amorphous In-Ga-Zn oxide (In:Ga:Zn = 1:3:2), Ga atom (neighbours O at 1.83, 1.84, 1.85 and 1.87 Å; nearest metal Ga at 3.04 Å; 4.5 Å from the defect) at an O vacancy (charge +1; the missing O was bonded to 2 In and 1 Ga; nearest metals In at 1.6 Å, In at 2.3 Å, Ga at 2.8 Å, Zn at 3.3 Å and Ga at 3.4 Å) by r²SCAN (remark: not checked against measurements; a learned potential made the glass; this method's Ga and In couplings were 30 to 70% too small in two measured radicals; the isotropic part lacks core polarization; this form is never the stable one in HSE06) → Ga-69 isotropic HFCC 53.1 MHz, principal value of A(⁶⁹Ga) with the smallest magnitude 50.7 MHz, intermediate-magnitude principal value of the ⁶⁹Ga hyperfine tensor 50.9 MHz, principal value of A(⁶⁹Ga) with the largest magnitude 57.6 MHz
amorphous Ga2O3, Ga atom (neighbours O at 1.85, 1.88, 1.92 and 2.22 Å; nearest metal Ga at 3.00 Å; 1.54 Å from the defect) with the most spin in its sphere at an O vacancy (charge +1; the missing O was bonded to 3 Ga; nearest metals Ga at 1.5 Å, Ga at 1.8 Å, Ga at 2.3 Å, Ga at 3.2 Å and Ga at 3.3 Å) by LAK on r²SCAN geometries (remark: not checked against measurements; a learned potential made the glass; the isotropic part lacks core polarization; this form is never the stable one in HSE06) → Ga-69 isotropic HFCC 1125 MHz, principal value of A(⁶⁹Ga) with the smallest magnitude 1071 MHz, intermediate-magnitude principal value of the ⁶⁹Ga hyperfine tensor 1074 MHz, principal value of A(⁶⁹Ga) with the largest magnitude 1231 MHz
low-density amorphous InGaZnO4 (4.75 g/cm³), metal with the most spin at an O vacancy (charge +1) by HSE06 on r²SCAN geometries (remark: not checked against measurements; a learned potential made the glass; this method's Ga and In couplings were 30 to 70% too small in two measured radicals; the isotropic part lacks core polarization; such forms are almost never the stable ones) → isotropic ⁶⁹Ga hyperfine coupling (mean over 11 sites where that is Ga) 1531 MHz, isotropic ⁶⁹Ga hyperfine coupling (lowest of 11 sites where that is Ga) 940 MHz, isotropic ⁶⁹Ga hyperfine coupling (highest of 11 sites where that is Ga) 3039 MHz, scatter (1σ) of the isotropic ⁶⁹Ga hyperfine coupling (over 11 sites where that is Ga) 697 MHz
amorphous gallium zinc oxide with an atomic Ga:Zn ratio of 5:1, Ga atom (neighbours O at 1.82, 1.84 and 1.91 Å; H at 1.62 Å; nearest metal Zn at 3.03 Å; 1.62 Å from the defect) at an O vacancy holding one H (charge 0; as H on metal; the missing O was bonded to 3 Ga; nearest metals Ga at 1.7 Å, Ga at 2.2 Å, Ga at 2.3 Å, Zn at 3.2 Å and Ga at 3.5 Å) by r²SCAN (remark: not checked against measurements; a learned potential made the glass; this method's Ga and In couplings were 30 to 70% too small in two measured radicals; the isotropic part lacks core polarization; this form is never the stable one in HSE06) → Ga-69 isotropic HFCC 804 MHz, principal value of A(⁶⁹Ga) with the smallest magnitude 774 MHz, intermediate-magnitude principal value of the ⁶⁹Ga hyperfine tensor 775 MHz, principal value of A(⁶⁹Ga) with the largest magnitude 862 MHz
amorphous In-Ga oxide (In:Ga = 1:5), Ga atom (neighbours O at 1.88, 1.94, 1.95 and 2.31 Å; nearest metal In at 2.93 Å; 1.95 Å from the defect) with the most spin in its sphere at an O vacancy holding one H (charge 0; as H on metal; the missing O was bonded to 1 In and 2 Ga; nearest metals Ga at 1.9 Å, In at 2.1 Å, Ga at 2.1 Å, Ga at 3.1 Å and Ga at 3.6 Å) by LAK on r²SCAN geometries (remark: not checked against measurements; a learned potential made the glass; the isotropic part lacks core polarization; this form is never the stable one in HSE06) → Ga-69 isotropic HFCC 2347 MHz, principal value of A(⁶⁹Ga) with the smallest magnitude 2285 MHz, intermediate-magnitude principal value of the ⁶⁹Ga hyperfine tensor 2287 MHz, principal value of A(⁶⁹Ga) with the largest magnitude 2470 MHz
amorphous gallium zinc oxide with an atomic Ga:Zn ratio of 2:1, Ga atom (neighbours O at 1.81, 1.87, 1.99 and 2.02 Å; nearest metal Ga at 3.05 Å; 1.84 Å from the defect) at an O vacancy (charge +1; the missing O was bonded to 3 Ga; nearest metals Ga at 1.8 Å, Ga at 1.8 Å, Ga at 2.6 Å, Ga at 3.5 Å and Ga at 3.5 Å) by r²SCAN (remark: not checked against measurements; a learned potential made the glass; this method's Ga and In couplings were 30 to 70% too small in two measured radicals; the isotropic part lacks core polarization; this form is never the stable one in HSE06) → Ga-69 isotropic HFCC 245 MHz, principal value of A(⁶⁹Ga) with the smallest magnitude 228 MHz, intermediate-magnitude principal value of the ⁶⁹Ga hyperfine tensor 230 MHz, principal value of A(⁶⁹Ga) with the largest magnitude 276 MHz
amorphous In-Ga-Zn-O (In:Ga:Zn = 4:1:1), Ga atom (neighbours O at 1.80, 1.84 and 1.85 Å; nearest metal Zn at 2.76 Å; 1.69 Å from the defect) with the most spin in its sphere at an O vacancy (charge +1; the missing O was bonded to 1 In, 1 Ga and 2 Zn; nearest metals Ga at 1.7 Å, Zn at 2.3 Å, In at 2.4 Å, Zn at 2.5 Å and Zn at 3.3 Å) by HSE06 on r²SCAN geometries (remark: not checked against measurements; a learned potential made the glass; it may ionize in a larger cell; this method's Ga and In couplings were 30 to 70% too small in two measured radicals; the isotropic part lacks core polarization; this form is never the stable one in HSE06) → Ga-69 isotropic HFCC 1318 MHz, principal value of A(⁶⁹Ga) with the smallest magnitude 1260 MHz, intermediate-magnitude principal value of the ⁶⁹Ga hyperfine tensor 1261 MHz, principal value of A(⁶⁹Ga) with the largest magnitude 1434 MHz
amorphous gallium zinc oxide with an atomic Ga:Zn ratio of 1:1, Ga atom (neighbours O at 1.84, 1.85, 1.87 and 1.89 Å; nearest metal Ga at 3.02 Å; 4.6 Å from the defect) at an O vacancy (charge +1; the missing O was bonded to 1 Ga and 2 Zn; nearest metals Ga at 1.6 Å, Zn at 1.9 Å, Zn at 1.9 Å, Zn at 3.4 Å and Zn at 3.5 Å) by r²SCAN (remark: not checked against measurements; a learned potential made the glass; this method's Ga and In couplings were 30 to 70% too small in two measured radicals; the isotropic part lacks core polarization; this form is never the stable one in HSE06) → Ga-69 isotropic HFCC 83.0 MHz, principal value of A(⁶⁹Ga) with the smallest magnitude 80.3 MHz, intermediate-magnitude principal value of the ⁶⁹Ga hyperfine tensor 80.7 MHz, principal value of A(⁶⁹Ga) with the largest magnitude 87.8 MHz